Computed values

formula & system & method & remark & result \\
\hline
gaseous tBu⁻ & singlet, anion of: tert-butyl radical & ωB97X-D3(BJ) & the ion is at best metastable & shortest C-H bond length 1.108 Å; longest C-H bond length 1.140 Å; C-C bond length 1.514 Å \\
gaseous C2H3F⁺ & doublet, cation of: fluoroethylene & ωB97X-D3(BJ) & - & shortest C-H bond length 1.086 Å; longest C-H bond length 1.091 Å; C-C distance 1.407 Å; C-F bond length 1.269 Å \\
gaseous SMe & name: methanethiyl radical & ωB97X-D3(BJ) & - & shortest C-H bond length 1.091 Å; longest C-H bond length 1.096 Å; C-S distance 1.786 Å \\
gaseous dmamp & name: 1-dimethylamino-2-methyl-2-propoxyl radical & ωB97X-D3(BJ) & - & shortest C-H bond length 1.100 Å; longest C-H bond length 1.107 Å; shortest C-N bond length 1.419 Å; longest C-N bond length 1.449 Å; shortest C-C bond length 1.542 Å; longest C-C bond length 1.625 Å \\
gaseous Hdmae⁺ & doublet, cation of: 2-dimethylaminoethanol & ωB97X-D3(BJ) & - & shortest C-H bond length 1.096 Å; longest C-H bond length 1.106 Å; shortest C-N bond length 1.442 Å; longest C-N bond length 1.451 Å; C-C bond length 1.536 Å; C-O bond length 1.411 Å \\
gaseous MeOH⁺ & doublet, cation of: methanol & ωB97X-D3(BJ) & - & shortest C-H bond length 1.087 Å; longest C-H bond length 1.127 Å; C-O distance 1.355 Å; O-H bond length 0.986 Å \\
gaseous Hthd⁺ & doublet, cation of: 2,2,6,6-tetramethyl-3,5-heptanedione (enol) & ωB97X-D3(BJ) & - & shortest C-H bond length 1.090 Å; longest C-H bond length 1.101 Å; shortest C-C bond length 1.460 Å; longest C-C bond length 1.548 Å; shortest C-O bond length 1.239 Å; longest C-O bond length 1.268 Å \\
gaseous NHMe⁻ & singlet, anion of: methylaminyl radical & ωB97X-D3(BJ) & - & shortest C-H bond length 1.105 Å; longest C-H bond length 1.127 Å; C-N distance 1.437 Å; N-H bond length 1.023 Å \\
gaseous C5Me5H⁺ & doublet, cation of: pentamethylcyclopentadiene & ωB97X-D3(BJ) & - & shortest C-H bond length 1.097 Å; longest C-H bond length 1.108 Å; shortest C-C bond length 1.404 Å; longest C-C bond length 1.537 Å \\
gaseous CH2=NH⁺ & doublet, cation of: methanimine & ωB97X-D3(BJ) & - & shortest C-H bond length 1.100 Å; longest C-H bond length 1.105 Å; C-N distance 1.227 Å; N-H bond length 1.021 Å \\
gaseous Me2NNH2 & name: 1,1-dimethylhydrazine & ωB97X-D3(BJ) & - & shortest C-H bond length 1.092 Å; longest C-H bond length 1.106 Å; C-N bond length 1.453 Å; N-N distance 1.420 Å; shortest N-H bond length 1.013 Å; longest N-H bond length 1.023 Å \\
gaseous CH3CF=CH2⁺ & doublet, cation of: 2-fluoropropene & ωB97X-D3(BJ) & - & shortest C-H bond length 1.084 Å; longest C-H bond length 1.100 Å; shortest C-C bond length 1.415 Å; longest C-C bond length 1.459 Å; C-F bond length 1.286 Å \\
gaseous CpH⁺ & doublet, cation of: cyclopentadiene & ωB97X-D3(BJ) & - & shortest C-H bond length 1.083 Å; longest C-H bond length 1.098 Å; shortest C-C bond length 1.394 Å; longest C-C bond length 1.489 Å \\
gaseous NHMe & name: methylaminyl radical & ωB97X-D3(BJ) & - & shortest C-H bond length 1.091 Å; longest C-H bond length 1.101 Å; C-N distance 1.439 Å; N-H bond length 1.025 Å \\
gaseous NEtMe2⁺ & doublet, cation of: ethyldimethylamine & ωB97X-D3(BJ) & - & shortest C-H bond length 1.096 Å; longest C-H bond length 1.106 Å; C-C bond length 1.537 Å; shortest C-N bond length 1.444 Å; longest C-N bond length 1.454 Å \\
gaseous dmap⁻ & singlet, anion of: 1-dimethylamino-2-propoxyl radical & ωB97X-D3(BJ) & - & shortest C-H bond length 1.103 Å; longest C-H bond length 1.135 Å; C-C bond length 1.558 Å; C-O bond length 1.350 Å; shortest C-N bond length 1.444 Å; longest C-N bond length 1.465 Å \\
gaseous c-C5H10⁺ & doublet, cation of: cyclopentane & ωB97X-D3(BJ) & - & shortest C-H bond length 1.098 Å; longest C-H bond length 1.107 Å; shortest C-C bond length 1.484 Å; longest C-C bond length 2.075 Å \\
gaseous C2H5F⁺ & doublet, cation of: fluoroethane & ωB97X-D3(BJ) & - & shortest C-H bond length 1.088 Å; longest C-H bond length 1.093 Å; C-C distance 1.879 Å; C-F bond length 1.290 Å \\
gaseous MeCH=NH⁺ & doublet, cation of: ethanimine & ωB97X-D3(BJ) & - & shortest C-H bond length 1.087 Å; longest C-H bond length 1.107 Å; C-C distance 1.495 Å; C-N bond length 1.235 Å; N-H bond length 1.018 Å \\
gaseous AcOnBu & name: butyl acetate & ωB97X-D3(BJ) & - & shortest C-H bond length 1.096 Å; longest C-H bond length 1.105 Å; shortest C-C bond length 1.509 Å; longest C-C bond length 1.527 Å; shortest C-O bond length 1.207 Å; longest C-O bond length 1.441 Å \\
gaseous CHF2OCH3⁺ & doublet, cation of: difluoromethyl methyl ether & ωB97X-D3(BJ) & - & shortest C-H bond length 1.088 Å; longest C-H bond length 1.118 Å; shortest C-O bond length 1.368 Å; longest C-O bond length 1.524 Å; C-F bond length 1.308 Å \\
gaseous dmae & name: 2-dimethylaminoethoxyl radical & ωB97X-D3(BJ) & - & shortest C-H bond length 1.100 Å; longest C-H bond length 1.112 Å; shortest C-N bond length 1.427 Å; longest C-N bond length 1.451 Å; C-C bond length 1.595 Å; C-O bond length 1.345 Å \\
gaseous NC4H8 & name: the neutral radical of the pyrrolidino ligand & ωB97X-D3(BJ) & - & shortest C-H bond length 1.101 Å; longest C-H bond length 1.110 Å; shortest C-C bond length 1.531 Å; longest C-C bond length 1.536 Å; C-N bond length 1.452 Å \\
gaseous OMCTS⁺ & doublet, cation of: octamethylcyclotetrasiloxane & ωB97X-D3(BJ) & - & shortest C-H bond length 1.096 Å; longest C-H bond length 1.104 Å; shortest Si-C bond length 1.840 Å; longest Si-C bond length 2.179 Å; shortest Si-O bond length 1.583 Å; longest Si-O bond length 1.700 Å \\
gaseous c-C4H8⁺ & doublet, cation of: cyclobutane & ωB97X-D3(BJ) & - & shortest C-H bond length 1.084 Å; longest C-H bond length 1.091 Å; shortest C-C bond length 1.559 Å; longest C-C bond length 1.569 Å \\
gaseous EtCHO⁺ & doublet, cation of: propanal & ωB97X-D3(BJ) & - & shortest C-H bond length 1.090 Å; longest C-H bond length 1.116 Å; shortest C-C bond length 1.514 Å; longest C-C bond length 1.538 Å; C-O bond length 1.189 Å \\
gaseous Si2H5(NiPr2)⁻ & doublet, anion of: (diisopropylamino)disilane & ωB97X-D3(BJ) & the ion is at best metastable & shortest C-H bond length 1.101 Å; longest C-H bond length 1.106 Å; C-C bond length 1.538 Å; C-N bond length 1.460 Å; Si-N bond length 1.820 Å; shortest Si-H bond length 1.505 Å \\
gaseous tmeda⁺ & doublet, cation of: tetramethylethylenediamine & ωB97X-D3(BJ) & - & shortest C-H bond length 1.098 Å; longest C-H bond length 1.107 Å; shortest C-N bond length 1.386 Å; longest C-N bond length 1.452 Å; C-C bond length 1.678 Å \\
gaseous MeOCH2CH2OMe & name: 1,2-dimethoxyethane & ωB97X-D3(BJ) & - & shortest C-H bond length 1.100 Å; longest C-H bond length 1.108 Å; C-O bond length 1.412 Å; C-C bond length 1.518 Å \\
gaseous MeOH & name: methanol & ωB97X-D3(BJ) & - & shortest C-H bond length 1.091 Å; longest C-H bond length 1.097 Å; C-O distance 1.419 Å; O-H bond length 0.960 Å \\
gaseous Hthd⁻ & doublet, anion of: 2,2,6,6-tetramethyl-3,5-heptanedione (enol) & ωB97X-D3(BJ) & more diffuse functions might bind the anion more; the ion is at best metastable & shortest C-H bond length 1.089 Å; longest C-H bond length 1.106 Å; shortest C-C bond length 1.404 Å; longest C-C bond length 1.545 Å; shortest C-O bond length 1.312 Å; longest C-O bond length 1.376 Å \\
gaseous NEt⁻ & doublet, anion of: ethylnitrene & ωB97X-D3(BJ) & - & shortest C-H bond length 1.096 Å; longest C-H bond length 1.122 Å; C-C distance 1.560 Å; C-N bond length 1.401 Å \\